Calculated properties

Calculations on P on In's site next to S on P's site in zinc-blende InP [F-43m] (charge +1, atom: P with 3 P at 2.25 Å, part of the defect) with r2SCAN yield a ground-state partial charge on phosphorus from Bader analysis of 0.10 e and a change in P Bader charge relative to the perfect crystal of 0.92 e.